With r2SCAN-L, we obtain for Ti2Ta3CN4 in P-6m2 an E_f of -1.2 eV per atom. Calculations on ordered TiSe0.5S0.5 in Imma with HSE06 (remark: doubtful: it relaxed to a cell whose proportions differ from the given one's by over 8%) yield an E_f of -1.3 eV per atom. Calculations on AlLi2 in Cmmm with PET-OMAD-S (machine-learned potential) yield an E_f of -0.1 eV per atom. With PBEsol, we obtain for ordered PbSe0.75Te0.25 in Cmmm an E_f of -0.5 eV per atom. Calculations on Na2RuZnC6N6 in Fm-3m with rSCAN (remark: doubtful: it includes the strain energy of another functional's geometry) yield an E_f of -0.1 eV per atom. Calculations on PdW4Si5 in P4/mmm with HSE06 yield an E_f of 0.1 eV per atom. With PBEsol, we obtain for Ag5Au in P4/mmm an E_f of 0.0 eV per atom. With r2SCAN, we obtain for La2Ga2AlAs5 in I-4m2 an E_f of -0.6 eV per atom. With r2SCAN-L, we obtain for T′-type La-326 (remark: doubtful: it includes the strain energy of another functional's geometry) an E_f of -2.7 eV per atom. Calculations on Pt4Zr3Sb4 in I-42m with BLYP (remark: doubtful: it includes the strain energy of another functional's geometry) yield an E_f of -0.8 eV per atom. Calculations on AlGaPbSe4 in P4/nbm with HSE06 yield an E_f of -0.8 eV per atom. Calculations on Al3Pt in Pm-3m with PET-OMAD-S (machine-learned potential) yield an E_f of -0.5 eV per atom. With HSE06, we obtain for Sn2Sr3Li4N6 in C2/m an E_f of -0.4 eV per atom. Calculations on Pd3Au in I4/mmm with OFR2 yield an E_f of 0.0 eV per atom. Calculations on Co2LaGe2 in I4/mmm with MACE-MPA-0 (machine-learned potential) yield an E_f of -0.6 eV per atom. Calculations on MgCdZnTeSe2 in C2 with PET-MAD-S 1.6 (machine-learned potential) yield an E_f of -0.9 eV per atom. With r2SCAN+rVV10, we obtain for Ga2Mn2YC in P4/mmm (remark: doubtful: it includes the strain energy of another functional's geometry) an E_f of -0.5 eV per atom. Calculations on ZnSrNBr in R-3m with r2SCAN+D3(BJ) (remark: doubtful: it includes the strain energy of another functional's geometry) yield an E_f of -0.9 eV per atom. With WC, we obtain for AlGa5P4As2 in P3m1 an E_f of -0.2 eV per atom. With MACE-MPA-0 (machine-learned potential), we obtain for Sr6S5Se in C2/m an E_f of -2.1 eV per atom. Calculations on TiO2 in I4/mmm with MACE-MPA-0 (machine-learned potential) yield an E_f of -3.2 eV per atom. Measurements on TiO2 (phase not stated) find a formation enthalpy of -944.7 kJ/mol (from enthalpy of combustion of the metal). Calculations on TaCu3Se3Te in R3m with PBEsol yield an E_f of -0.4 eV per atom. With HSE06, we obtain for YPd5Te in P4/mmm an E_f of -0.8 eV per atom. Calculations on Al2InSc2N5 in C2/m with r2SCAN yield an E_f of -1.3 eV per atom. With SevenNet-0 (machine-learned potential), we obtain for BeZn3Te4 in P3m1 an E_f of -0.4 eV per atom. With PBEsol, we obtain for Al9Nb2Mo in Fmmm an E_f of -0.4 eV per atom. Calculations on ZnAuNi2 in Cmmm with HSE06 yield an E_f of 0.0 eV per atom. With mBEEF, we obtain for RuNbZr in I4mm an E_f of -0.4 eV per atom. Calculations on ReTi2B2 in P4/mbm with r2SCAN yield an E_f of -0.9 eV per atom. With LDA, we obtain for AgIrS2 in R-3m an E_f of -0.4 eV per atom. Calculations on AuCd5Pd2 in Cmmm with AM05 (remark: doubtful: it includes the strain energy of another functional's geometry) yield an E_f of -0.2 eV per atom. With HSE06, we obtain for ordered WSi1.75Ge0.25 in Imm2 an E_f of -0.3 eV per atom.